DFT results

According to DFT (r2SCAN), Ca3O5C (space group Cmcm, orthorhombic) has a density of 3.44 g/cm³ and a cohesive energy of 5.77 eV/atom.
At the hybrid DFT (HSE06) level, ZrTi3O8 (space group P2/c) shows a calculated least direct gap of 4.69 eV.
At the an optimally tuned hybrid (PBE-based, with a spin-orbit correction) level, rock-salt MgSe (space group Fm-3m) shows a calculated excess of the least direct gap over the band gap, by the optimally tuned hybrid of 0.94 eV.
According to hybrid DFT (HSE06), AgSbSeS (space group Pnma, orthorhombic) has a calculated band gap of 1.88 eV.
At the DFT (r2SCAN) level, NiAcO3 (space group Pm-3m, cubic) shows a formation energy of -2.48 eV/atom.
According to DFT (r2SCAN), the (201) surface of Ti3O (space group Cmmm) has a work function of 3.80 eV.
According to r2SCANh, Ag12Hg6Ge5RuS24 (space group P1, triclinic) has a net magnetic moment of 0.00 μB/atom.
At the DFT (r2SCAN) level, SnZr2O5 (space group P2_1, monoclinic) shows a density of 5.93 g/cm³, an energy above competing phases of 83 meV/atom and a cohesive energy of 6.68 eV/atom.
Experiment gives ZnAl2S4 (Fd-3m) a density of 3.3 g/cm³ (spinel). According to hybrid DFT (HSE06), ZnAl2S4 (space group Fd-3m) has a calculated least direct gap of 3.50 eV, a density of 3.27 g/cm³ and an energy above competing phases of -32 meV/atom.
At the r2SCAN+U level, Pd8Ba8O23 (space group P-1, triclinic) shows a density of 6.42 g/cm³ and an energy above competing phases of 30 meV/atom.
According to DFT (r2SCAN), Pt3In2 (space group Pnma) has a formation energy of -0.55 eV/atom.
At the DD-r2SCANH with spin-orbit coupling level, MgCu2SiTe4 (space group I-4, tetragonal) shows a calculated band gap of 1.19 eV.
At the DFT (r2SCAN) level, the (10-12) PdSrAs surface (space group P6_3/mmc, hexagonal) (remark: on (10−12), with the saddle 0.12 eV below the gas) shows a barrier to splitting gaseous H2 in r2SCAN of 0 eV.
At the DD-RSH-CAM with spin-orbit coupling level, ordered Ge0.875Si0.125 (space group R3m, rhombohedral) shows a calculated excess of the least direct gap over the band gap by DD-RSH-CAM of 0.02 eV.
According to DFT (r2SCAN), CaSi4O9 (space group C2/m) has a calculated least direct gap of 5.52 eV.
According to r2SCAN+rVV10, MgLi2Br4 (space group Fmmm, orthorhombic) has a formation energy of -1.71 eV/atom.
At the r2SCAN+U+rVV10 level, NiN2O6 (space group P-1, triclinic) (remark: the magnetic order is undecided) shows a net magnetic moment of 0.11 μB/atom.
At the hybrid DFT (HSE06) level, sodalite-type LaB3C3 shows a calculated band gap of 1.27 eV.
At the hybrid DFT (HSE06) level, MnBeSr2O5 (space group Imma, orthorhombic) shows a calculated band gap of 1.65 eV.
At the DFT (r2SCAN) level, AlTiGe (space group Cmcm, orthorhombic) shows a shear modulus of 84 GPa and a Young's modulus of 203 GPa.
At the hybrid DFT (HSE06) level, NiGe2O6 (space group Pnma) shows a calculated least direct gap of 2.58 eV and a calculated band gap with spin-orbit coupling of 2.16 eV.
At the r2SCAN+rVV10 level, NbHfSc2Ba6O12Br2 (space group P4mm, tetragonal) (remark: the magnetic order is undecided) shows a largest atomic moment of 0.31 μB, a magnetisation of 0.02 T, a size of the spin polarisation at Fermi level of 79 % and a lead of parallel spins over the best other order of 0.0 meV per magnetic atom.
According to r2SCAN+rVV10, the (010) SnCdAg2Se4 surface (space group Pc, monoclinic) has an ionization energy of 5.80 eV.
At the DFT (r2SCAN) level, SnRu2Sc3Cs (space group P4/nmm, tetragonal) shows a volume of 25.1 Å³/atom.